Simulation summary

formula & symmetry & theory & bulk modulus [GPa] \\
\hline
Cs2HgBr & Cmcm, #63 & PET-OMat-S (machine-learned potential) & 6 \\